Simulation summary

An O atom (bonded to 1 In, 1 Ga and 2 Zn; 2.61 Å from the defect) at an O vacancy holding one H (charge -1; as H on metal; the missing O was bonded to 2 Ga and 1 Zn; nearest metals Ga at 1.4 Å, Ga at 1.4 Å, Zn at 1.9 Å, Ga at 3.8 Å and In at 3.8 Å) in underdense amorphous InGaZnO4 of density 5.24 g/cm³ was studied in r2SCAN (remark: not checked against measurements; a learned potential made the glass; metals trap two of the electrons, and in HSE06 such forms are almost never as stable as charge +1; without the cell's charged background, about 0.2 eV higher per unit of positive charge; with the core hole its sign may differ), where its initial-state O 1s core-level binding energy shift relative to the O average in the defect-free film equals -0.12 eV and its initial-state oxygen 1s core-electron binding energy minus that of the same atom without the defect equals -0.09 eV.

Sn on In's site in wurtzite InN (P63mc) (charge +1) was studied in HSE06, where its Sn self-force constant along the softest principal axis equals 20.6 eV/Å², its Sn self-force constant in the principal direction of intermediate stiffness equals 21.5 eV/Å² and its largest eigenvalue of the on-site force-constant matrix of Sn equals 21.5 eV/Å².

Within PBEsol on r²SCAN geometries, Ge on N's site at the extrinsic stacking fault on (0001) in GaN (P63mc) (charge -1) (remark: not checked against measurements) is found to have a dopant segregation energy at the site closest to the fault plane, taken from the side of the polar fault with the lower dopant energy, negative values meaning segregation is favored of 0.007 eV and a dopant segregation energy at the most favorable site near the fault, taken from the side of the polar fault with the lower dopant energy, negative values meaning segregation is favored of -0.029 eV.

Within ωB97M-V//r²SCAN+rVV10, pyridine adsorbed on fluorinated rutile SnO2(110), with 4.7 terminal F and 4.7 bridging F per nm² (coverage 0.78 per nm², intact) (remark: not checked against measurements; depends on the slab's thickness) is found to have an adsorption energy, negative when adsorption is favourable of -1.24 eV.